DFT results

r²SCAN, from the optical spectrum predicts that YGeI (P-3m1) has a Drude plasma frequency of 3.25 eV.
r²SCAN, from the optical spectrum predicts that In5Ga2 (Ibam) has a Drude plasma frequency of 6.97 eV.
r²SCAN, from the optical spectrum gives YGe3 (Cmcm, No. 63) a Drude plasma frequency of 5.26 eV.
r²SCAN, from the optical spectrum predicts that Zn5Cu5Li2 (Pmm2, No. 25) has a Drude plasma frequency of 8.09 eV.